| Formula | System | Functional | Remark | Transition-state destabilization relative to the clean surface, both energies referenced to the gas (positive = less stable) [eV] |
|---|---|---|---|---|
| reaction Ru(chd)(CO)3* → Ru(CO)3* + chd* on Ru(10-15) precovered with 5.9 CO per nm² | 1.69 nm² cell, chd: 1,3-cyclohexadiene | r²SCAN+rVV10//rev-vdW-DF2 | the same calculation in rev-vdW-DF2 missed its lab check on clean surfaces' barriers; the barrier may be far too high, as the path may not begin at the reactant's lowest pose; the clean surface was searched harder than the layer; it binds differently on the clean surface; DFT didn't follow the whole path; the clean surface's value is doubtful | 0.67 |